Calculated properties

Y2Ir4GaGe3 (P-4m2), neutral Y vacancy, 30-atom cell, from the pure elements by r2SCAN+SOC (remark: doubtful: it includes the strain energy of another functional's geometry) -> defect formation energy 4.48 eV
Si2CGe (Pmm2, No. 25), Sn_Si (site 6 of 6), 1 in 24 by r2SCAN+rVV10 -> density of states within about 0.4 eV of the Fermi level 0.102 states/eV per atom
ordered Ba0.25Sr0.75O2 (Immm, No. 71) by SevenNet-l3i5+D3(BJ) (machine-learned potential) -> energy of formation -1.97 eV/atom
Ta2NbWCo8 (P3m1) by GGA-PBEsol -> density of states within about 0.4 eV of the Fermi level 1.467 states/eV per atom, largest spin moment on one atom 0.000 μB, spin polarisation near the Fermi level -11.79 %
ScNbO4 (C2/c, No. 15), (010)-oriented surface, 10.5 Å film by GGA-PBEsol (remark: doubtful: the cells may differ in a second way, such as a distortion that only some of them made, so their differences needn't come from the stated change) -> electron affinity 3.28 eV
V2Ru5Ir (Amm2, No. 38), Vac_Ir^0, 32-atom cell by r²SCAN -> density of states within about 0.4 eV of the Fermi level 1.050 states/eV per atom
Ni3V2O8 (Cmce) by PBEsol+DMFT -> largest lasting moment of a d shell in the paramagnet 1.829 μB, largest instantaneous moment of a d shell 1.880 μB
tavorite-type HFeSO5 (C2/c, No. 15), V_O^0 (site 2 of 3), 32-atom cell by LDA+U (remark: not the ground state) -> net spin moment of the cell 20 μB, largest spin moment on one atom 4.402 μB
L12 TiRh3, Ru_Ti, 1 in 8 by BEEF-vdW -> substitution energy 2.41 eV
ZnIn2S2Se2 (P1, No. 1), Ni_Zn, 1 in 5 by r²SCAN -> substitution energy 1.41 eV
Cs2RbAsF6 (Fm-3m, No. 225), (110)-oriented surface, 13.3 Å film by r2SCAN+rVV10 -> electron affinity 0.77 eV
Be3ZnS2Se2 (Cmm2) by DD-r2SCANH -> theoretical widest gap near the Fermi level 3.945 eV, theoretical gap between filled and empty levels 3.945 eV
PbCd3Se3S (Cm) by GGA-PBEsol -> bulk modulus 36 GPa
tetragonal PbTiO3 (P4mm, No. 99), Ag_Ti, 1 in 8 by GGA-PBEsol -> substitution energy 11.05 eV
LiCdHgGaTe4 (I-4, No. 82) by PBEsol+D3(BJ) -> volume 30.9 Å³/atom
TiTaW2 (F-43m), (110) surface, 11.2 Å film by HSE -> work function 4.80 eV
Ag2RhBr6 (P-31m, No. 162), O_i^0, 27-atom cell by OFR2 -> density of states within about 0.4 eV of the Fermi level 0.734 states/eV per atom
MgZn3S3Se (P3m1, No. 156), (11-20)-oriented surface, 3.9 Å film by GGA-PBEsol -> ionization energy 6.27 eV
Mn2RuAl5 (Imm2, No. 44) by GGA-PBEsol -> energy of formation -0.36 eV/atom
NaTaBr6 (C2/m, No. 12) by r2SCAN+D3(BJ) (remark: doubtful) -> mean electron mass 1.36 m_e
Si2C (Cm), S substituting for C (site 1 of 4), 1 in 12 by GFN1-xTB (tight binding) -> density of states within about 0.4 eV of the Fermi level 0.189 states/eV per atom
TeSe3O (P1, No. 1), I_Se (site 4 of 6), 1 in 18 by r²SCAN -> substitution energy 0.26 eV
La3CuO6 (P2/m, No. 10), (110)-oriented surface, 6.3 Å film by LDA -> electron affinity 4.50 eV
In2Al5GaTe4S4 (Cm, No. 8) by HSE06+D3 -> theoretical band gap 0.65 eV